DFT results

crystal	symmetry	system	theory	remark	result
alpha-Al2O3	R-3c	As-for-Al substitution, charge -1, spin 1/2, about C3 symmetry, nucleus: Al with 6 O at 1.87 to 1.98 Å, 3.19 Å from the atom with the most spin	r2SCAN on HSE06 geometries	the isotropic part lacks core polarization	isotropic ²⁷Al hyperfine coupling a -7.08 MHz; axial ²⁷Al hyperfine coupling b (A∥ = a + 2b) 0.89 MHz
Ti atom adsorbed on the surface of a freestanding 1T-ZrS2 monolayer	-	-	r2SCAN+rVV10	not checked against measurements	formation energy when neutral (from hcp Ti) 0.18 eV
hydroxyl-covered monoclinic ZrO2(-111) with a bridging OH density of 4.5 × 10¹⁴ cm⁻²	-	O atom (bonded to C, and to Zr of the surface; accepting an H bond from O) of intact adsorbed hexafluoroacetylacetone (enol), adsorbate coverage of 0.75 per nm²	r2SCAN on r2SCAN+rVV10 geometries	at best metastable, as a reacted form is lower; a bond of the surface opens	Bader charge of O (ground state) -1.26 e; Bader charge of O (with the core hole, counting its charge) -0.74 e; adsorbate's gain of Bader electrons with the core hole (which overstates the charge transfer) 0.27
electron-attachment-induced cleavage of vapor-phase CFClBrI into neutral CFBrI and the atomic chlorine anion	-	-	B2GP-PLYP-D3(BJ)//ωB97X-D3(BJ)	not checked against measurements	thermochemical threshold energy at 0 K -0.44 eV
gadolinium-doped GaN, hexagonal BN-like polymorph with planarity enforced, 16.7% cation-site doping	-	in-plane lattice fixed to that of wurtzite (0001) at +1% biaxial strain, one Ga40Gd8N48 special quasirandom structure	r2SCAN meta-GGA	not checked against measurements	lattice constant a 3.331 Å; lattice constant c 5.138 Å
amorphous HfO2 film surface carrying 6.7 fluorine atoms per nm²	-	reaction Hf(acac)* + F* + Hacac(g) → Hf(acac)2* + HF(g) at a top Hf atom (originally bonded to 5 F and 1 O), 1.19 nm² supercell	ωB97M-V//r2SCAN+rVV10	not checked against measurements; a state may be metastable; crowded by its periodic images; one patch of a glass that a learned potential made; the surface is metastable, as it has a lower form	reaction energy of the ligand's uptake -0.21 eV
beta-Si3N4	P6_3/m	Ta interstitial, most stable geometry for each charge state	r2SCAN meta-GGA	the supercell may bias an open shell's anisotropy; not checked against measurements	slope of the formation energy with tensile biaxial strain in the (001) plane (charge +2, Fermi level at the valence band top) -126 meV/%; slope of the formation energy with tensile strain under uniaxial stress along [100] (charge +2, Fermi level at the valence band top) -37 meV/%
dehydrated amorphous SiO2 with strained, exposed Si sites and 1.4 free OH/nm²	-	surface Si atom (bonded to 3 O, and to C of the adsorbate; 1.4 Å below the adsorbate-free surface's top heavy atom) beside reacted AlMe3 (split into C2H6Al (on O) and CH3 (on Si)), adsorbate coverage of 0.69 per nm²	r2SCAN on r2SCAN+rVV10 geometries	one small patch, and a learned potential made the glass; the surface is metastable, as it has a lower form; other products may be lower	Bader charge of Si (ground state) 3.11 e; Bader charge of Si (with the core hole, counting its charge) 2.96 e
clean Ru(0001)	-	reaction HBpin → B(pin)* + H* (HBpin = pinacolborane), 1.01 nm² periodic slab, gas held at 10 Pa	transition-state theory on r2SCAN+rVV10	this method missed its lab check on sticking probabilities; a higher saddle may lie on the way	log10 of the reverse rate constant in s⁻¹ (250 °C) 11.8; log10 of the reaction probability per collision (250 °C) 0.0
Si(CH3)(OH)(a) → CH3(a) + SiOH(a) on the molybdenum (110) surface	-	-	RPBE//rev-vdW-DF2	-	activation barrier from the adsorbed reactant 0.55 eV
the Σ67 (337)[1-10] symmetric tilt grain boundary in fcc Ir	-	-	PBEsol with spin–orbit coupling + Landauer transport	the same calculation in r2SCAN missed its lab check	specific resistance 0.626 fΩ m²; mean electron reflection probability 54.6 %; Landauer conductance per area 0.8721 ×10¹⁵ S/m²
clean Rh(111)	-	surface Rh atom (bonded to 9 Rh, and to Si of the adsorbate; 0.1 Å above the adsorbate-free surface's top heavy atom) beside reacted SiMe2Cl2 (split into C2H6ClSi (on Rh) and Cl (on Rh)), adsorbate coverage of 1.01 per nm²	r2SCAN on r2SCAN+rVV10 geometries	other products may be lower	Bader charge of Rh (ground state) -0.52 e; Bader charge of Rh (with the core hole, counting its charge) -0.56 e
CrB-type ZrAl	Cmcm	(111) surface orientation, in-plane transport direction orthogonal to [10-1], no grain boundaries, purely diffuse surface scattering	r2SCAN + a Boltzmann size-effect model	not checked against measurements; its bulk resistivity comes from a calculation that missed its lab check	square-wire resistivity at 295 K (5 nm wide) 98.0 μΩ cm; square-wire resistivity at 295 K (10 nm wide) 72.2 μΩ cm; square-wire resistivity at 295 K (20 nm wide) 59.8 μΩ cm
RuAl	Pm-3m	free-standing (110) slab, 1.05 nm thick,, 5 atomic planes, ordered array of 7.9 Cl adatoms per nm² on the upper surface, at 300 K, current flow in the [001] direction	RPBE on rescaled r2SCAN geometries	not checked against measurements; functionals differ widely on its moments; the adsorbed atoms are so close that they probably repel and overlap	ballistic conductance per width 15.7 G₀/nm; ballistic conductance per cross-sectional area 1.14 ×10¹⁵ S/m²; ratio to the bulk's ballistic conductance per area 0.919; ratio to the bulk's conductivity (at the same constant relaxation time) 0.619; ratio to the clean film's ballistic conductance (along the same crystal direction) 1.02
adsorbed CH3CHCH2 on the Ni-terminated (100) surface of δ-Ni2Si (axis convention b < a < c)	-	-	RPBE//rev-vdW-DF2	the same calculation in rev-vdW-DF2 missed its lab check on binding energies	harmonic free energy of adsorption at 10 Pa (200 °C) 0.66 eV; harmonic free energy of adsorption at 10 Pa (300 °C) 0.91 eV; harmonic free energy of adsorption at 10 Pa (400 °C) 1.16 eV
gas-phase dissociative electron attachment e⁻ + GaH2(NMe2) → GaH(NMe2) + H⁻	-	-	B2GP-PLYP-D3(BJ)//ωB97X-D3(BJ)	not checked against measurements	thermochemical threshold energy at 0 K 2.91 eV
clean Cu(111)	-	reaction Hf(NMe2)4 → C8H23HfN4* + H* (by C-H scission; Hf(NMe2)4 = tetrakis(dimethylamido)hafnium) at a full inhibitor layer of 1-octanethiol (bound by OctSH → C8H17S* + ½ H2; 6.1 per nm²), less one molecule per cell,, surface cell area 1.48 nm²	r2SCAN+rVV10	not checked against measurements; from a constrained structure, not a true saddle	transition-state energy (relative to the separated reactants) 3.85 eV; activation barrier (from the adsorbed state) 4.46 eV
hydrogen interstitial (H_i) in a-In-Ga-Zn-O with In:Ga:Zn = 1:3:6	-	154-atom supercell, sample 1, EF at the CBM, referenced to ½H2	HISS	a learned potential made the glass; the activation energy is too high, to judge by measurements	lowest formation energy plus long-range migration barrier (charge +1) 0.78 eV
TiN	Fm-3m	Si on Ti's site, rich limits set by the pure elements or spontaneous vacancies, ignoring other compounds	RPBE on r2SCAN geometries	not checked against measurements	solution energy (Ti-rich, Si from bulk Si) 2.56 eV; solution energy (N-rich, Si from bulk Si) 0.79 eV
HfH3 + H⁺ + 2e⁻ channel in the electron ionization of gas-phase HfH4	-	-	B2GP-PLYP-D3(BJ)//ωB97X-D3(BJ)	not checked against measurements	thermochemical threshold energy at 0 K 16.89 eV
Ti–Co pair (neutral atoms, isolated)	-	different orbitals for different spins, lowest state found	scalar-relativistic Hartree-Fock	unlike r2SCAN's	net number of unpaired spins (0.5 Å apart) 3
TiO2/SnO2 superlattice (rutile phase, (100) stacking)	-	1 and 1 cation planes in turn, stress-free, space group Cmm2, the ideal rutile cell's axes	DFT-LDA	not checked against measurements; undoped rutile TiO2 comes out much too soft	mean polar displacement of Ti along a 0.000 Å; mean polar displacement of Ti along b 0.000 Å; mean polar displacement of Ti along c 0.094 Å
Si	-	defect pair of interstitial Si and substitutional In, charge 0, spin 1/2, about Cs symmetry, nucleus: Si with 4 Si at 2.35 to 2.37 Å, 2.8 Å from the atom with the most spin	PBEsol on HSE06 geometries	probably depends on the cell's size	net spin on the atom (in its Voronoi cell) 0.010 electrons
Ti2N	P4_2/mnm	Mn-for-Ti substitution	PBEsol on r2SCAN geometries	-	magnetic moment of Mn 1.68 μB